DFT results

crystal  space group  system  theory  conduction-band effective mass [mₑ]
barium orthovanadate  R-3m  (0001) biaxial strain, ε = +1%  r²SCAN  2.15